transition-state theory on rev-vdW-DF2//r²SCAN+rVV10 predicts that the reaction EtOH → OEt* + H* (by O-H scission; EtOH = ethanol) on amorphous HfO2 with 6.7 OH per nm² (1.19 nm² cell, gas at 10 Pa) (remark: this method missed its lab check on sticking probabilities; one patch of a glass that a learned potential made; the product can fall back, so it assumes a further step that takes 1 s; with estimated vibrations) has a log10 of net reaction events per site per second at 150 °C, disregarding competing reactions of -3.1, a log10 of net reaction events per site per second at 250 °C, disregarding competing reactions of -5.1, a log10 of net reaction events per site per second at 350 °C, disregarding competing reactions of -6.5 and a log10 of net reaction events per site per second at 450 °C, disregarding competing reactions of -7.4. transition-state theory on optB88-vdW//r²SCAN+rVV10 predicts that the reaction [C5H7O2]* + MoCl5 → Cl* + [C5H7O2]MoCl4* at a full inhibitor layer of acetylacetone (enol) (bound by Hacac → C5H7O2* + ½ H2; 2.7 per nm²) on pristine W(110) (1.48 nm² supercell, gas pressure 10 Pa) (remark: not checked against measurements; a lower path may exist; from a constrained structure, not a true saddle; other bonds change too; the product can fall back, so it assumes a further step that takes 1 s; the top may be a constrained point on the way into the layer; with estimated vibrations) has a log10 of net reaction events per site per second at 250 °C, disregarding competing reactions of -0.6, a log10 of net reaction events per site per second at 400 °C, disregarding competing reactions of -3.6 and a log10 of net reaction events per site per second at 550 °C, disregarding competing reactions of -5.5. transition-state theory on HSE06-D3(BJ)//r²SCAN+rVV10 predicts that the reaction O-H* + MoCp2H2 → O-MoH2(C5H5)* + CpH (MoCp2H2 = bis(cyclopentadienyl)dihydridomolybdenum) at a full inhibitor layer of aniline (bound by aniline + OH* → C6H6N* + H2O; 4.5 per nm²), less one molecule per cell, on amorphous Al2O3 film surface with an areal OH density of 7.2/nm² (1.11 nm² supercell, gas pressure 10 Pa) (remark: not checked against measurements; from a constrained structure, not a true saddle; one patch of a glass that a learned potential made; the final products' energy is unknown; the slab has a lower form; with estimated vibrations) has a log10 of net reaction events per site per second at 150 °C, disregarding competing reactions of -67.4, a log10 of net reaction events per site per second at 250 °C, disregarding competing reactions of -54.7 and a log10 of net reaction events per site per second at 350 °C, disregarding competing reactions of -46.0. transition-state theory on optB88-vdW//r²SCAN+rVV10 predicts that the reaction C6H15OSi* + H* → C6H16OSi at a full inhibitor layer of butyl(dimethylamino)dimethylsilane (bound by SiMe2(nBu)(NMe2) + H* → SiC6H15* + C2H7N; 2.1 per nm²) on amorphous SiO2 film surface with an areal OH density of 4.1/nm² (surface cell area 1.45 nm²) (remark: r2SCAN+rVV10 missed its lab check on layers' densities and losses; a higher saddle may lie on the way; an unconfirmed saddle; one patch of a glass that a learned potential made; the saddle covers only part of the step; the slab has a lower form; with estimated vibrations) has a log10 of net reaction events per site per second at 150 °C, disregarding competing reactions of -17.1, a log10 of net reaction events per site per second at 250 °C, disregarding competing reactions of -10.1, a log10 of net reaction events per site per second at 350 °C, disregarding competing reactions of -5.3 and a log10 of net reaction events per site per second at 450 °C, disregarding competing reactions of -1.9. transition-state theory on optB88-vdW//r²SCAN+rVV10 predicts that the reaction [C5H9O2]* + Ru(tmm)(CO)3 → [C5H9O2]Ru(tmm)(CO)2* + CO (Ru(tmm)(CO)3 = tricarbonyl(trimethylenemethane)ruthenium) at a full inhibitor layer of pivalic acid (bound by tBuCOOH → C5H9O2* + ½ H2; 3.9 per nm²), less one molecule per cell, on bare TiN(100) (1.78 nm² cell, gas at 10 Pa) (remark: not checked against measurements; from a constrained structure, not a true saddle; the final products' energy is unknown; with estimated vibrations) has a log10 of net reaction events per site per second at 150 °C, disregarding competing reactions of -64.4, a log10 of net reaction events per site per second at 250 °C, disregarding competing reactions of -52.5 and a log10 of net reaction events per site per second at 350 °C, disregarding competing reactions of -44.5. transition-state theory on optB88-vdW//r²SCAN+rVV10 gives the reaction [C2H5O]* + Hf(NMe2)4 → NMe2* + [C2H5O]Hf(NMe2)3 (Hf(NMe2)4 = tetrakis(dimethylamido)hafnium) at a full inhibitor layer of ethanol (bound by EtOH → C2H5O* + ½ H2; 5.9 per nm²), less one molecule per cell, on bare Mo(110) (1.54 nm² cell, gas at 10 Pa) (remark: not checked against measurements; from a constrained structure, not a true saddle; the reference layer relaxed to a lower form; the separated products may be too high; the top may be a constrained point on the way into the layer; with estimated vibrations) a log10 of net reaction events per site per second at 150 °C, disregarding competing reactions of -27.4, a log10 of net reaction events per site per second at 250 °C, disregarding competing reactions of -23.4 and a log10 of net reaction events per site per second at 350 °C, disregarding competing reactions of -20.6. transition-state theory on rev-vdW-DF2//r²SCAN+rVV10 predicts that the reaction HfCl4 → HfCl3* + Cl* at a full inhibitor layer of CF3COOH (bound by CF3COOH → C2O2F3* + ½ H2; 6.1 per nm²), less one molecule per cell, on pristine Cu(111) (1.48 nm² supercell, gas pressure 10 Pa) (remark: not checked against measurements; from a constrained structure, not a true saddle; the inhibitors move aside, over an unknown barrier; the product can fall back, so it assumes a further step that takes 1 s; the top may be a constrained point on the way into the layer; with estimated vibrations) has a log10 of net reaction events per site per second at 150 °C, disregarding competing reactions of -1.5, a log10 of net reaction events per site per second at 250 °C, disregarding competing reactions of -3.5 and a log10 of net reaction events per site per second at 350 °C, disregarding competing reactions of -4.8. transition-state theory on r²SCAN+rVV10 gives the reaction Mo(CO)6 → Mo(CO)5* + CO at a full inhibitor layer of butylamine (bound by BuNH2 → C4H11N*; 1.7 per nm²), less one molecule per cell, on a-Si3N4 with 4.3 NH2/nm² and 4.3 NH/nm² (1.16 nm² supercell, gas pressure 10 Pa) (remark: not checked against measurements; its edge-sharing tetrahedra may be unusually reactive; one patch of a glass that a learned potential made; the slab has a lower form; with estimated vibrations) a log10 of net reaction events per site per second at 150 °C, disregarding competing reactions of -7.7, a log10 of net reaction events per site per second at 250 °C, disregarding competing reactions of -6.3 and a log10 of net reaction events per site per second at 350 °C, disregarding competing reactions of -5.3. transition-state theory on optB88-vdW//r²SCAN+rVV10 predicts that the reaction O-H* + HfCp(OMe)3 → O-Hf(OMe)3* + CpH (HfCp(OMe)3 = (cyclopentadienyl)trimethoxohafnium) on amorphous Ta2O5 film surface with an areal OH density of 4.7/nm² (1.27 nm² supercell, gas pressure 10 Pa) (remark: r2SCAN+rVV10 missed its lab check on sticking probabilities; includes a rearrangement of the surface; one patch of a glass that a learned potential made; the slab has a lower form; with estimated vibrations) has a log10 of net reaction events per site per second at 150 °C, disregarding competing reactions of 4.1, a log10 of net reaction events per site per second at 250 °C, disregarding competing reactions of 4.1, a log10 of net reaction events per site per second at 350 °C, disregarding competing reactions of 3.9 and a log10 of net reaction events per site per second at 450 °C, disregarding competing reactions of 3.0. transition-state theory on ωB97M-V//r²SCAN+rVV10 gives the reaction MoF5* + H2 → MoHF4* + HF on AlN(0001) surface (3/4 ML NH2 + 1/4 ML NH3 atop Al) bearing N-MoF5* formed from N-H* and MoF6 with release of HF (1.00 nm² supercell, gas pressure 10 Pa) (remark: not checked against measurements; a lower path may exist; the adsorbed by-product has given its proton to another atom; the polar slab has an unscreened field; the precursor's own reaction is doubtful; the reference surface relaxed to a lower form) a log10 of net reaction events per site per second at 150 °C, disregarding competing reactions of -16.2, a log10 of net reaction events per site per second at 250 °C, disregarding competing reactions of -12.8, a log10 of net reaction events per site per second at 350 °C, disregarding competing reactions of -10.5 and a log10 of net reaction events per site per second at 450 °C, disregarding competing reactions of -8.9. transition-state theory on HSE06-D3(BJ)//r²SCAN+rVV10 gives the reaction butanal → butanal* (bound by its C and its O) on hydroxylated monoclinic ZrO2(-111) facet bearing 4.5 bridging OH groups per square nanometer (1.33 nm² supercell, gas pressure 10 Pa) (remark: r2SCAN+rVV10 missed its lab check on sticking probabilities; includes a rearrangement of the surface; the product can fall back, so it assumes a further step that takes 1 s; with estimated vibrations) a log10 of net reaction events per site per second at 150 °C, disregarding competing reactions of -1.8, a log10 of net reaction events per site per second at 250 °C, disregarding competing reactions of -4.1, a log10 of net reaction events per site per second at 350 °C, disregarding competing reactions of -5.8 and a log10 of net reaction events per site per second at 450 °C, disregarding competing reactions of -7.0. transition-state theory on rev-vdW-DF2//r²SCAN+rVV10 gives the reaction TiCl4 → TiCl3* + Cl* on pristine Co(0001) (0.84 nm² supercell, gas pressure 10 Pa) (remark: this method missed its lab check on sticking probabilities; the product can fall back, so it assumes a further step that takes 1 s) a log10 of net reaction events per site per second at 150 °C, disregarding competing reactions of 0.4, a log10 of net reaction events per site per second at 250 °C, disregarding competing reactions of 0.4, a log10 of net reaction events per site per second at 350 °C, disregarding competing reactions of 0.4 and a log10 of net reaction events per site per second at 450 °C, disregarding competing reactions of 0.4. transition-state theory on optB88-vdW//r²SCAN+rVV10 gives the reaction [C5H6O2]H* + Ru(EtCp)(NC4H4) → [C5H6O2]Ru(NC4H4)* + EtCpH (Ru(EtCp)(NC4H4) = (ethylcyclopentadienyl)(pyrrolyl)ruthenium) at a full inhibitor layer of acetylacetone (enol) (bound by Hacac → C5H7O2* + ½ H2; 2.5 per nm²) on bare Ru(0001) (1.57 nm² cell, gas at 10 Pa) (remark: not checked against measurements; from a constrained structure, not a true saddle; the final products' energy is unknown; with estimated vibrations) a log10 of net reaction events per site per second at 150 °C, disregarding competing reactions of -32.8, a log10 of net reaction events per site per second at 250 °C, disregarding competing reactions of -26.7 and a log10 of net reaction events per site per second at 350 °C, disregarding competing reactions of -22.6.